Simulation summary

## polar orthorhombic HfO2 [Pca2_1], pair made of Ti incorporated on the Hf sublattice and the O vacancy, charge -1, spin 1/2, on the O site with 4 Hf at a mean 2.18 Å, about C1 symmetry, nucleus: Hf with 6 O at 2.05 to 2.22 Å, 3.35 Å from the atom with the most spin, mean of 2 alike
DD-PBE0 on HSE06 geometries results
remark: hardly checked against measurements for such a metal; the electron may be partly the host's own; the isotropic part lacks core polarization
isotropic component of the ¹⁷⁷Hf hyperfine tensor: -20.7 MHz
¹⁷⁷Hf anisotropic hyperfine parameter b (A∥ = a + 2b): -0.93 MHz